Computed values

[LDA] PtCu2 in P-3m1 (remark: doubtful: it includes the strain energy of another functional's geometry): ΔHf = -0.07 eV/atom
[HISS] AuSi4Sb2 in C2/m, -2% biaxial strain in the (001) plane: theoretical Eg = 0.00 eV
[HSE06] Pt3Ni3Zn2 in Pmmm: density of states within about 0.2 eV of the Fermi energy = 0.308 states/eV per atom, spin polarization near EF = -32.00 %, largest atomic spin magnetic moment = 1.046 μ_B
[HSE06] Rb2PdH6 in Fm-3m: theoretical Eg = 4.54 eV